First-principles data

HgCd2Se2Te (Cm), (010) facet, 4.4 Å slab; DFT-HSE06; calculated smallest direct gap 2.441 eV
Y4N2STe2 (C2/m), (010) surface, 7.9 Å film; r2SCAN+D3(BJ); ionization potential 4.46 eV
ZrVCo (Imma); PET-OMat-S (machine-learned potential); bulk modulus 157 GPa
AuInBi (P3m1); DFT-r2SCAN; bulk modulus 69 GPa
LiUN2 (I41/amd), (001) surface, 5.5 Å film; DFT-HSE06 (remark: doubtful); electron affinity 1.27 eV
iron aluminum silicide (Fe3Al2Si3) (P-1), Sn on the Si site (6-fold site), substitution level 1/12; DFT-PBEsol; substitution energy 1.58 eV
Sc-Pd-Sn compound ScPdSn (P-62c), Cd on the Pd site (10-fold site), substitution level 1/12; PET-OMat-S (machine-learned potential); substitution energy 1.69 eV
SrAu2AgAl2 (P-3m1), (11-20) surface, 8.8 Å film; DFT-r2SCAN; work function 3.96 eV
aluminum niobium oxide (AlNbO4) (P2_12_12), (010) facet, 4.9 Å slab; HSEsol; calculated smallest direct gap 4.162 eV
indium sulfide (In2S3), Cl on the S site (site 3 of 3) in a sheet, substitution level 1/12; DFT-PBEsol (remark: doubtful); work function 4.39 eV
Mg-Pd-Sn compound Mg6Pd5Sn (C2/m), neutral N in an interstitial position, 24-atom cell, chemical potentials of the pure elements; rev-vdW-DF2 (remark: doubtful: it includes the strain energy of another functional's geometry); defect formation energy 0.62 eV
Ca-Ir-In compound CaIrIn4 (Pmma); DFT-PBEsol; density of states within about 0.4 eV of the Fermi level 0.264 states/eV per atom